Computed values

* amorphous 1:4:1 indium-gallium-zinc oxide, H atom (neighbours In at 1.84 Å (which has 5 O), Zn at 1.92 Å (3 O); nearest O at 2.73 and 2.75 Å) at an O vacancy holding one H (charge -1; as H on metal; the missing O was bonded to 1 In, 2 Ga and 1 Zn; nearest metals Zn at 2.1 Å, In at 2.2 Å, Ga at 2.2 Å, Ga at 2.8 Å and Zn at 3.1 Å): r2SCAN meta-GGA (remark: such values missed their lab check, which had only other elements; a learned potential made the glass; it may ionize in a larger cell; metals trap two of the electrons, and in HSE06 such forms are almost never as stable as charge +1) ²H quadrupole coupling constant C_Q 0.048 MHz, quadrupolar asymmetry 0.20
* amorphous In-Zn-O with In:Zn = 1:2, H atom (of a hydroxyl; nearest O at 0.986 and 1.68 Å; its O has Zn at 1.93 Å (which has 4 O), In at 2.27 Å (7 O), Zn at 2.36 Å (5 O)) at interstitial H (charge -1; as a hydroxyl; nearest metals Zn at 2.2 Å, Zn at 2.4 Å, Zn at 2.5 Å, In at 2.7 Å and In at 2.7 Å): r2SCAN meta-GGA (remark: such values missed their lab check, which had only other elements; a learned potential made the glass; metals trap two of the electrons, and in HSE06 such forms are almost never as stable as charge +1; includes a lasting rearrangement of the glass) ²H quadrupole coupling constant C_Q 0.221 MHz, quadrupolar asymmetry 0.03
* amorphous In-Zn-O with In:Zn = 2:1, H atom (neighbours In at 1.74 Å (which has 4 O); nearest O at 2.62 and 2.71 Å) at an O vacancy holding two H (charge 0; as two H on metals; the missing O was bonded to 1 In and 2 Zn; nearest metals Zn at 2.0 Å, In at 2.1 Å, Zn at 2.3 Å, In at 3.4 Å and In at 3.4 Å): HSE06 on r²SCAN geometries (remark: such values missed their lab check, which had only other elements; a learned potential made the glass) ²H quadrupole coupling constant C_Q 0.062 MHz, quadrupolar asymmetry 0.09
* amorphous In-Zn-O with In:Zn = 1:3, H atom (neighbours Zn at 1.67 Å (which has 3 O), In at 2.02 Å (4 O); nearest O at 2.77 and 2.84 Å) at an O vacancy holding one H (charge +1; as H on metal; the missing O was bonded to 1 In and 3 Zn; nearest metals Zn at 1.8 Å, In at 2.1 Å, Zn at 2.5 Å, Zn at 2.6 Å and Zn at 2.9 Å): LAK on r²SCAN geometries (remark: such values missed their lab check, which had only other elements; a learned potential made the glass) ²H quadrupole coupling constant C_Q 0.057 MHz, quadrupolar asymmetry 0.25
* amorphous Ga-Zn oxide (Ga:Zn = 5:1), H atom (neighbours Ga at 1.64 Å (which has 5 O), Ga at 1.71 Å (4 O); nearest O at 2.25 and 2.38 Å) at interstitial H (charge -1; as H on metal; nearest metals Ga at 1.6 Å, Ga at 1.7 Å, Ga at 2.8 Å, Ga at 3.0 Å and Ga at 3.1 Å): HSE06 on r²SCAN geometries (remark: such values missed their lab check, which had only other elements; a learned potential made the glass; usually not the lowest form at this charge) ²H quadrupole coupling constant C_Q 0.099 MHz, quadrupolar asymmetry 0.11
* amorphous In-Ga-O with In:Ga = 1:2, H atom (of a hydroxyl; nearest O at 1.034 and 1.45 Å; its O has Ga at 2.06 Å (which has 6 O), Ga at 2.08 Å (4 O), In at 2.23 Å (6 O)) at interstitial H (charge -1; as a hydroxyl; nearest metals In at 2.5 Å, In at 2.5 Å, Ga at 2.5 Å, Ga at 2.6 Å and In at 2.6 Å): r2SCAN meta-GGA (remark: such values missed their lab check, which had only other elements; a learned potential made the glass; metals trap two of the electrons, and in HSE06 such forms are almost never as stable as charge +1) ²H quadrupole coupling constant C_Q 0.122 MHz, quadrupolar asymmetry 0.07
* amorphous 2:3:1 indium-gallium-zinc oxide, H atom (neighbours In at 1.86 Å (which has 4 O), In at 1.96 Å (5 O); nearest O at 2.39 and 2.57 Å) at interstitial H (charge -1; as H on metal; nearest metals In at 1.9 Å, In at 2.0 Å, Ga at 2.7 Å, In at 3.1 Å and Zn at 3.2 Å): HSE06 on r²SCAN geometries (remark: such values missed their lab check, which had only other elements; a learned potential made the glass; usually not the lowest form at this charge; includes a lasting rearrangement of the glass) ²H quadrupole coupling constant C_Q 0.066 MHz, quadrupolar asymmetry 0.07
* amorphous Ga-Zn-O with Ga:Zn = 2:1, H atom (neighbours Ga at 1.59 Å (which has 3 O), Ga at 1.99 Å (4 O); nearest O at 2.59 and 2.62 Å) at an O vacancy holding one H (charge +1; as H on metal; the missing O was bonded to 2 Ga and 1 Zn; nearest metals Ga at 1.6 Å, Zn at 2.4 Å, Ga at 2.4 Å, Ga at 3.1 Å and Ga at 3.1 Å): LAK on r²SCAN geometries (remark: such values missed their lab check, which had only other elements; a learned potential made the glass) ²H quadrupole coupling constant C_Q 0.076 MHz, quadrupolar asymmetry 0.27
* amorphous 1:1:2 indium-gallium-zinc oxide, H atom (of a hydroxyl; nearest O at 0.982 and 1.79 Å; its O has Zn at 1.97 Å (which has 4 O), Zn at 2.00 Å (4 O), Zn at 2.38 Å (4 O)) at interstitial H (charge +1; as a hydroxyl; nearest metals Zn at 2.3 Å, Zn at 2.4 Å, Ga at 2.8 Å, Zn at 3.1 Å and Ga at 3.2 Å): r2SCAN meta-GGA (remark: such values missed their lab check, which had only other elements; a learned potential made the glass) ²H quadrupole coupling constant C_Q 0.246 MHz, quadrupolar asymmetry 0.11
* amorphous Ga-Zn oxide (Ga:Zn = 1:5), H atom (neighbours Zn at 1.61 Å (which has 3 O), Zn at 1.67 Å (3 O); nearest O at 2.75 and 2.76 Å) at interstitial H (charge -1; as H on metal; nearest metals Zn at 1.6 Å, Zn at 1.7 Å, Ga at 3.3 Å, Zn at 3.4 Å and Zn at 3.5 Å): LAK on r²SCAN geometries (remark: such values missed their lab check, which had only other elements; a learned potential made the glass; usually not the lowest form at this charge; includes a lasting rearrangement of the glass) ²H quadrupole coupling constant C_Q 0.070 MHz, quadrupolar asymmetry 0.49
* amorphous In-Ga-O with In:Ga = 2:1, H atom (of a hydroxyl; nearest O at 0.994 and 1.72 Å; its O has Ga at 1.87 Å (which has 5 O), In at 2.16 Å (6 O)) at interstitial H (charge -1; as a hydroxyl; nearest metals Ga at 2.4 Å, In at 2.6 Å, Ga at 2.8 Å, In at 3.0 Å and In at 3.1 Å): r2SCAN meta-GGA (remark: such values missed their lab check, which had only other elements; a learned potential made the glass; metals trap two of the electrons, and in HSE06 such forms are almost never as stable as charge +1) ²H quadrupole coupling constant C_Q 0.206 MHz, quadrupolar asymmetry 0.07
* amorphous In-Ga-Zn oxide (In:Ga:Zn = 10:1:1), H atom (of a hydroxyl; nearest O at 0.975 and 1.92 Å; its O has In at 2.10 Å (which has 6 O), In at 2.26 Å (6 O), In at 2.32 Å (5 O); H at 2.17 Å) at two interstitial H from a split H2 (charge 0; as one H on metal and a hydroxyl; the metals nearest to either H are In at 1.9 Å, In at 2.0 Å, In at 2.5 Å, In at 2.6 Å and In at 2.7 Å): HSE06 on r²SCAN geometries (remark: such values missed their lab check, which had only other elements; a learned potential made the glass) ²H quadrupole coupling constant C_Q 0.264 MHz, quadrupolar asymmetry 0.04